Calculated properties

Formula & Symmetry & Case & Theory & Result \\
\hline
Ge₄Si₃C & Pm, no. 6 & -1.2% biaxial strain in the (100) plane & r²SCAN & lowest optical phonon at the zone centre (negative if imaginary) 61.77 cm⁻¹ \\
MgHfPtZn & F-43m & +0.75% biaxial strain in the (001) plane & HSE12s & lowest optical phonon at the zone centre (negative if imaginary) 89.94 cm⁻¹ \\
CrB-type VB & Cmcm & - & PET-OMAD-S (machine-learned potential) & lowest optical phonon at the zone centre (negative if imaginary) 285.3 cm⁻¹ \\
TlPbI₃ (thallium lead triiodide) & R3̄, no. 148 & - & PBEsol & lowest optical phonon at the zone centre (negative if imaginary) 18.95 cm⁻¹; mean electronic relative permittivity 5.890; long-wavelength refractive index (mean over directions) 2.427 \\